Calculated properties

Calculations on hexagonal ZrNiIn (P-62m) with r2SCAN+rVV10 yield a current spin polarisation (positive for majority spin) of 0.0 %, a Fermi velocity (RMS average) of 3.76 10⁵ m/s, an ω_p,min over all directions of 0.70 eV, a bulk resistivity times mean free path, ρ_0λ of 28.0 10⁻¹⁶ Ω m², a best-axis ρλ product of 9.8 10⁻¹⁶ Ω m² and a ρλ along the worst axis of 365.8 10⁻¹⁶ Ω m². With r2SCAN+rVV10, we obtain for KSeCN (P21/c) an enthalpy of formation of -0.41 eV atom⁻¹.